{"compound": "NbRuAs", "space_group": "F-43m", "system": "temperature: 300", "method": "Boltzmann equation in PBEsol", "isotropic average of κ_ph at T = 300 K from the Peierls-Boltzmann equation at the PBEsol level [W/mK]": 36.96}